SrGaP [P3m1, no. 156] | r2SCAN | enthalpy of formation -0.8 eV atom⁻¹
ScZrSnN [P63mc] | HSE06 (remark: doubtful: it includes the strain energy of another functional's geometry) | enthalpy of formation -1.3 eV atom⁻¹
Cd₆ZnS₇ [R3m, no. 160] | r2SCAN | enthalpy of formation -0.8 eV atom⁻¹
Mg₄Te₃Se [Amm2, no. 38] | BEEF-vdW | enthalpy of formation -0.9 eV atom⁻¹
Mg₂Pd₃In [R3̄m, no. 166] | HSE06 | enthalpy of formation -0.6 eV atom⁻¹
strontium gallate (SrGa₂O₄) [P2₁/m, no. 11] | WC (remark: doubtful: it includes the strain energy of another functional's geometry) | enthalpy of formation -2.2 eV atom⁻¹
Co5Al3 [Im-3m] | LDA (remark: doubtful) | enthalpy of formation -0.5 eV atom⁻¹
Sn₂S₃Te [P3̄m1, no. 164] | r2SCAN (remark: doubtful: it includes the strain energy of another functional's geometry) | enthalpy of formation -0.4 eV atom⁻¹
Ga₃Al₂N₄P [R3m, no. 160] | HSE06 | enthalpy of formation -0.7 eV atom⁻¹
LaSn [Cmcm, no. 63] | SG4 | enthalpy of formation -0.9 eV atom⁻¹
AuAlSe₂ [P4₂/m, no. 84] | PBEsol | enthalpy of formation -0.5 eV atom⁻¹
YCu₄Zn₂ [I4/mmm, no. 139] | r2SCAN | enthalpy of formation -0.2 eV atom⁻¹
Mg5InZn [P4/mmm] | r2SCAN | enthalpy of formation 0.0 eV atom⁻¹
MgHgGe2P4 [I-4] | PET-MAD-S 1.6+D3(BJ) (machine-learned potential) | enthalpy of formation -0.2 eV atom⁻¹
In₃GaSb₄ [Pmm2, no. 25] | LDA (remark: doubtful: it includes the strain energy of another functional's geometry) | enthalpy of formation -0.1 eV atom⁻¹
YRhZn [Cmcm, no. 63] | WC (remark: doubtful: it includes the strain energy of another functional's geometry) | enthalpy of formation -0.7 eV atom⁻¹
Ta₃C₂ [R3̄m, no. 166] | PBEsol+SOC (remark: doubtful: it includes the strain energy of another functional's geometry) | enthalpy of formation -0.7 eV atom⁻¹
Sc₂LiCuO₄ [R3̄m, no. 166], 1 + 1 superlattice | r2SCAN | enthalpy of formation -2.9 eV atom⁻¹
Sr2Mg3CdIn2Sn2 [C2] | vdW-DF-cx (remark: doubtful: it includes the strain energy of another functional's geometry) | enthalpy of formation -0.4 eV atom⁻¹
Mg₂CdHgZn₂Te₆ [P2, no. 3] | LDA (remark: doubtful: the cell isn't fully relaxed) | enthalpy of formation -0.4 eV atom⁻¹
CaRhPtO6 [P312] | vdW-DF2 | enthalpy of formation -1.4 eV atom⁻¹
HfV₂Pd₂ [Cmcm, no. 63] | r2SCAN | enthalpy of formation -0.3 eV atom⁻¹
NiAu₄Li [P4/mmm, no. 123] | r2SCAN+rVV10 | enthalpy of formation -0.1 eV atom⁻¹
Mg₃Sn₃S₄Se₂ [P3m1, no. 156] | PET-OMat-S (machine-learned potential) | enthalpy of formation -0.9 eV atom⁻¹